Calculated properties

| crystal | symmetry | case | functional | remark | result |
|---|---|---|---|---|---|
| W2V2S7Se | Cm | neutral W vacancy (next to 5 S and 1 Se), 24-atom cell | rVV10 | doubtful: it relaxed to a cell whose proportions differ from the given one's by over 8% | density of states within about 0.4 eV of the Fermi level 0.422 states/eV per atom; spin polarisation near the Fermi level -22.82 %; net spin moment of the cell 3.383 μB; largest spin moment on one atom 0.767 μB |
| AsGe3La2Pd4 | P4mm, no. 99 | - | rVV10 | - | density of states within about 0.4 eV of the Fermi level 0.525 states/eV per atom |
| CoNiSi | Pnma, no. 62 | magnesium substitutional on silicon, 1/8 substitution | r2SCAN | doubtful: the average over energy may be far from the value at the Fermi level itself, and can even change the other way | density of states within about 0.4 eV of the Fermi level 0.447 states/eV per atom |
| CaMgY2 | P4mm, no. 99 | neutral missing yttrium atom (next to 4 Mg and 8 Y), 32-site supercell | r2SCAN | - | density of states within about 0.4 eV of the Fermi level 1.287 states/eV per atom |
| mitrofanovite Pt3Te4 | - | silver substitutional on platinum (next to 3 Pt and 3 Te), 1/12 substitution | TM | - | density of states within about 0.4 eV of the Fermi level 0.339 states/eV per atom |
| CNb2Se2 | P-3m1, no. 164 | - | OFR2 | - | density of states within about 0.4 eV of the Fermi level 0.243 states/eV per atom |
| Ag2Ba3Mg | P4/mmm, no. 123 | - | PBEsol | - | density of states within about 0.4 eV of the Fermi level 0.881 states/eV per atom |
| SnTe10Zr | Amm2, no. 38 | - | BEEF-vdW | - | density of states within about 0.4 eV of the Fermi level 0.405 states/eV per atom |
| S4Se2Sn2Ta | P1, no. 1 | neutral missing selenium atom (next to 1 Sn and 2 Ta), 36-site supercell | LDA | - | density of states within about 0.4 eV of the Fermi level 0.282 states/eV per atom |
| CoMg | Fd-3m, no. 227 | neutral interstitial cobalt, 24-site supercell | HSE12s | - | density of states within about 0.4 eV of the Fermi level 0.351 states/eV per atom; spin polarisation near the Fermi level -26.08 %; net spin moment of the cell 27.15 μB; largest spin moment on one atom 2.395 μB |
| PdPt2NiGe2 | P3m1 | Ir substituting for Pt (next to 4 Ge, 3 Pd and 3 Pt), 1 in 12 | PBEsol | - | density of states within about 0.4 eV of the Fermi level 0.380 states/eV per atom |
| Al4Pt3Rh | R3, no. 146 | neutral missing rhodium atom, 32-site supercell | PBEsol | - | density of states within about 0.4 eV of the Fermi level 0.374 states/eV per atom |
| In3Sn | Pm-3m, no. 221 | neutral interstitial carbon atom, 32-site supercell | optB86b-vdW | doubtful | density of states within about 0.4 eV of the Fermi level 0.487 states/eV per atom |
| C2SeSnZr4 | P-6m2, no. 187 | neutral missing zirconium atom (site 2 of 2), 32-site supercell | rSCAN | doubtful | density of states within about 0.4 eV of the Fermi level 0.273 states/eV per atom |
| B2Ca3GePd9 | P-3, no. 147 | lanthanum substitutional on calcium (12-fold site), 1/9 substitution | SOGGA | - | density of states within about 0.4 eV of the Fermi level 0.339 states/eV per atom |
| Se8TaZr3 | - | phosphorus substitutional on selenium (site 4 of 4) in a sheet, 6.25% P-doped | LDA | - | density of states within about 0.4 eV of the Fermi level 0.294 states/eV per atom |
| Ba3O9Ti4 | R-3m, no. 166 | - | r2SCAN | - | density of states within about 0.4 eV of the Fermi level 0.327 states/eV per atom; spin polarisation near the Fermi level 60.40 %; largest spin moment on one atom 0.710 μB |
| CoLa6Pt5Sc3 | Pm, no. 6 | middle impurity pair | HSE06 | - | density of states within about 0.4 eV of the Fermi level 0.769 states/eV per atom |
| Mo2S7SeV2 | P1, no. 1 | bromine substitutional on sulfur (site 1 of 7), 1/14 substitution | r²SCAN+D3(BJ) | - | density of states within about 0.4 eV of the Fermi level 0.417 states/eV per atom |
| Ir3Pt3V2 | P-6m2, no. 187 | molybdenum substitutional on vanadium (site 2 of 2), 1/6 substitution | MS1 | - | density of states within about 0.4 eV of the Fermi level 0.846 states/eV per atom |
| As4CaIr4La | P4/mmm, no. 123 | - | OFR2 | - | density of states within about 0.4 eV of the Fermi level 0.484 states/eV per atom |
| RaMnN3 | Cmcm | neutral Mn interstitial, 30-atom cell | PBEsol | - | density of states within about 0.4 eV of the Fermi level 0.425 states/eV per atom; spin polarisation near the Fermi level -11.82 %; net spin moment of the cell 2.28 μB; largest spin moment on one atom 1.549 μB |
| Co2RhTi | P4/mmm, no. 123 | - | r²SCAN+rVV10 | - | density of states within about 0.4 eV of the Fermi level 1.102 states/eV per atom |
| Ta2PdS6 | C2/m | Cl substituting for S (site 2 of 3), 1 in 18 | HSE06+D3(BJ) | - | density of states within about 0.4 eV of the Fermi level 0.115 states/eV per atom |
| AuBr4K2 | P4/mmm, no. 123 | - | HSE06 | - | density of states within about 0.4 eV of the Fermi level 0.300 states/eV per atom |
| IrNiSi | P4/nmm | neutral Ir vacancy, 24-atom cell | r2SCAN | - | density of states within about 0.4 eV of the Fermi level 0.671 states/eV per atom |
| Ta3Sn | Pm-3n | In substituting for Ta, 1 in 24 | SCAN+rVV10 | - | density of states within about 0.4 eV of the Fermi level 0.749 states/eV per atom |
| AlPd3 | I4/mcm, no. 140 | - | r²SCAN+SOC | - | density of states within about 0.4 eV of the Fermi level 0.518 states/eV per atom |
| BiGe2Y2 | P4/mbm, no. 127 | - | TM | - | density of states within about 0.4 eV of the Fermi level 0.563 states/eV per atom |
| Heusler TiPd2Sn | Fm-3m | Pt substituting for Pd, 1 in 16 | r²SCAN+rVV10 | - | density of states within about 0.4 eV of the Fermi level 0.581 states/eV per atom |
| NiPdTe | Pnma, no. 62 | - | TM | - | density of states within about 0.4 eV of the Fermi level 0.520 states/eV per atom |
| MnSiSr | P4/nmm, no. 129 | - | LDA | - | density of states within about 0.4 eV of the Fermi level 0.812 states/eV per atom; spin polarisation near the Fermi level -20.01 %; largest spin moment on one atom 2.058 μB |